DFT results

Within r2SCAN+SOC, Ta₂V₃Rh (No. 194) is found to have a density of states within about 0.4 eV of the Fermi level of 0.903 states/eV per atom.
Within r2SCAN meta-GGA, a Nb atom occupying a Ru lattice site (NbRu) in BaSrRu₂O₆ (No. 121) (1 in 6) is found to have a density of states within about 0.4 eV of the Fermi level of 0.276 states/eV per atom, a spin polarisation near the Fermi level of -78.84 %, a net spin moment of the cell of 9.001 μB and a largest spin moment on one atom of 1.170 μB.